First-principles data

Crystal  Symmetry  Method  Result
BaClBr  P4/nmm  PBEsol  volume 33.9 Å³/atom
In2Au3Sb5  R3m  MS-PBEl  density of states within about 0.2 eV of the Fermi level 0.583 states/eV per atom